Simulation summary

DFT-r2SCAN run on amorphous In-Ga-Zn oxide (In:Ga:Zn = 3:1:1), O atom (bonded to 2 In and 1 Ga; to 3 In and 1 Ga without the defect; 2.41 Å from the defect) at an O vacancy (charge +2; the missing O was bonded to 4 In; nearest metals In at 2.4 Å, Ga at 2.4 Å, In at 2.6 Å, In at 2.7 Å and In at 2.7 Å) (remark: not checked against measurements; a learned potential made the glass; the structure isn't a minimum in HSE06; without the cell's charged background, about 0.2 eV higher per unit of positive charge; with the core hole its sign may differ) finished: O 1s BE shift (initial state only) vs. mean O BE of the defect-free film = 0.34 eV, O 1s BE shift (initial state only, same atom, defective minus pristine) = 0.35 eV
DFT-r2SCAN run on amorphous oxide of In and Zn in the atomic ratio 1:3, O atom (bonded to 2 In and 2 Zn; 3.17 Å from the defect) at an O vacancy holding two H (charge 0; as two H on metals; the missing O was bonded to 1 In and 3 Zn; nearest metals Zn at 2.1 Å, Zn at 2.1 Å, Zn at 2.3 Å, In at 2.3 Å and Zn at 3.2 Å) (remark: not checked against measurements; a learned potential made the glass; with the core hole its sign may differ) finished: O 1s BE shift (initial state only) vs. mean O BE of the defect-free film = -0.03 eV, O 1s BE shift (initial state only, same atom, defective minus pristine) = 0.11 eV